Simulation summary

| crystal | space group | functional | B_0 [GPa] |
|---|---|---|---|
| Au1 La1 O3 | Pbcm, No. 57 | r2SCAN meta-GGA | 116 |